HSE06 on r²SCAN geometries gives silicon on the gallium sublattice at a threading edge dislocation with b = 1/3⟨11-20⟩ in gallium mononitride (space group P6_3mc) (Burgers vector 1/3⟨11-20⟩, line along [0001], glide plane (1-100), core structure: 8 ring, one defect per 10.4 Å of line) (remark: the same calculation in r2SCAN missed its lab check in Si; the clean core has a lower form, which was corrected for) a binding energy to the dislocation (positive if they attract, Fermi level 0.65 eV above the valence band) of 1.08 eV and a binding energy to the dislocation (positive if they attract, Fermi level 2.84 eV above the valence band) of 2.19 eV.

B2GP-PLYP-D3(BJ)//ωB97X-D3(BJ) predicts that the electron-induced heterolytic dissociation Ir(CO)(NO) → Ir(NO)⁻ + CO⁺ in the gas phase (remark: not checked against measurements) has a thermochemical threshold energy at 0 K of 15.30 eV.

ωB97M-V//ωB97X-D3(BJ) gives the gas-phase dissociation PCl2(OSiMe3)⁻ → PCl2⁻ + OSiMe3 (remark: not checked against measurements) a dissociation energy at 0 K of 3.72 eV.

PBE0-D3(BJ)//ωB97X-D3(BJ) gives O⁻ formation from gaseous SO2 by electron-induced ion-pair dissociation, leaving SO⁺ (remark: not checked against measurements) a thermochemical threshold energy at 0 K of 14.47 eV.

PBE0-D3(BJ)//ωB97X-D3(BJ) gives gas-phase ligand exchange between B(CH3)3 and Zn(C2H5)2 to form B(CH2CH3)(CH3)2 and Zn(C2H5)(CH3) (remark: not checked against measurements) a reaction enthalpy at 298 K of -12.0 kJ/mol.

RPBE//rev-vdW-DF2 gives the elementary step H2O* + F* → HF* + OH* on Ir(111) (remark: the saddle is only one stage's, and another may be higher; DFT didn't follow the whole path; the top lies below the separated reactants or products) an activation barrier from the separately adsorbed reactants of 0.22 eV.

optB88-vdW//r²SCAN+rVV10 gives the reaction Si(nBu)(OH)3 → Si(nBu)(OH)2* + OH* (Si(nBu)(OH)3 = butyltrihydroxysilane) on clean Ru(0001) (1.01 nm² cell) (remark: r2SCAN+rVV10 missed its lab check on barriers) an activation barrier (from the adsorbed state) of 0.35 eV and a transition-state energy (relative to the separated reactants) of -1.08 eV.

HSE06 on r²SCAN geometries predicts that a Ga atom (bonded to 6 O; to 5 O without the defect; 3.61 Å from the defect) at an O vacancy (charge 0; the missing O was bonded to 3 In and 1 Zn; nearest metals In at 1.5 Å, In at 2.0 Å, In at 2.4 Å, Zn at 2.5 Å and Zn at 3.1 Å) in non-crystalline InGaZnO4 (remark: such values missed their lab check; a learned potential made the glass) has a quadrupole coupling C_Q of ⁷¹Ga of -23.9 MHz.

r2SCAN gives N migration by the vacancy mechanism in CuAu-I ordered InGaAs2 (space group P-4m2) (an ordered alloy, path: the lowest for long-range travel along one line, on As's site, paired with a vacancy of As, charge +1) (remark: not checked against measurements) a migration barrier of 2.47 eV.

RPBE gives carbon (space group Fd-3m) (in biaxial tension in (100), equal strains in the plane, free along its normal) a mean in-plane true stress (at 24% biaxial strain) of 105.8 GPa, a mean in-plane true stress (at 26% biaxial strain) of 105.8 GPa, a mean in-plane true stress (at 28% biaxial strain) of 105.2 GPa, a mean in-plane true stress (at 30% biaxial strain) of 103.9 GPa and a mean in-plane true stress (at 32% biaxial strain) of 102.3 GPa.

r²SCAN+rVV10 predicts that tetrakis(dimethylamido)hafnium adsorbed on a full inhibitor layer of (dimethylamino)trimethylsilane (bound by SiMe3(NMe2) → SiC5H14N* + ½ H2; 2.0 per nm²) on clean Mo(110) (1.54 nm² cell) (remark: not checked against measurements) has a molecular adsorption energy (negative if bound) of -0.64 eV.

PBEsol + Kubo-Greenwood gives non-crystalline Al5W (melt-quenched, atoms at rest) (remark: the same calculation in r2SCAN missed its lab check on glasses; a learned potential made the glass) a residual resistivity of 144 μΩ cm.

HSE06 gives a Si dangling bond (backed by two Si and one O) with added SH near the interface of HfO2/SiO2 on Si(001) (0.6 Å into the Si from interface 1, the upper (001) face of Si against SiO2) (remark: one site in one model; the site was built around H, so may be tight; a lower structure may be missing; not checked against measurements) a binding energy (positive if bound) relative to a free SH radical (charge 0 before and after) of 2.79 eV, a binding energy (positive if bound) relative to a free SH radical (Fermi level at the VBM of Si) of 2.39 eV, a binding energy (positive if bound) relative to a free SH radical (Fermi level at mid-gap of Si) of 2.79 eV and a binding energy (positive if bound) relative to a free SH radical (Fermi level at the CBM of Si) of 2.79 eV.

LDA on r²SCAN+rVV10 geometries gives an MFM capacitor at V = 0 (film: Pca21 Hf0.5Zr0.5O2 (001), both electrodes: Mo (110)) (8 cation planes thick, ordered alloy, bcc Mo strained to fit the film, abrupt single-domain model, polarization counted from cubic fluorite, with Ta in place of all the outermost cations and 1/2 O added for each outermost cation at its top interface, polarized toward the top interface) (remark: the same calculation in HSE06 missed its lab check) an electron barrier (interface that the polarization points away from) of 1.33 eV, an electron barrier (interface that the polarization points toward) of 1.00 eV, a hole barrier (interface that the polarization points away from) of 2.65 eV and a hole barrier (interface that the polarization points toward) of 2.99 eV.

r²SCAN ΔSCF on r²SCAN+rVV10 geometries gives an O atom (in C2H8AlHfO3; bonded to H, Al and Hf) of the adsorbed product of the step Hf-O-H* + AlMe3 → Hf-O-AlMe2* + CH4 (earlier: HfCl4 binds at O-H and loses Cl as HCl, then H2O replaces the grafted group's Cl with OH, releasing HCl (three times)) on α-cristobalite SiO2(101) slab with single (Q3) silanols at a coverage of 4.9 nm⁻² (coverage 0.61 per nm²) (remark: not checked against measurements; the product may have lower forms) a core-level O 1s binding-energy shift (relative to O bonded to 2 H in gaseous H2O) of -1.08 eV, an initial-state part of the O 1s shift (relative to O bonded to 2 H in gaseous H2O) of 1.21 eV and a final-state (screening) part of the O 1s shift (relative to O bonded to 2 H in gaseous H2O) of -2.29 eV.

ωB97M-V//ωB97X-D3(BJ) predicts that the gas-phase dissociative electron attachment e⁻ + AlFCl2 → AlFCl⁻ + Cl (remark: not checked against measurements) has a thermochemical threshold energy at 0 K of 2.75 eV.